Task: estimate the r2SCAN meta-GGA result for Al3Ge2IrSc3 in P-62m.
Answer: atomic volume 17 Å3/atom